First-principles data

## GaN, interstitial Ti, charge +3, spin 1/2, about Cs symmetry, nucleus: Ga with 4 N at 1.93 to 2.05 Å, 4.2 Å from the atom with the most spin, mean of 2 alike
DD-PBE0 on HSE06 geometries results
⁶⁹Ga nuclear quadrupole coupling eQV_zz/h: 26.9 MHz
Voronoi atomic spin population ρ: 0.000 electrons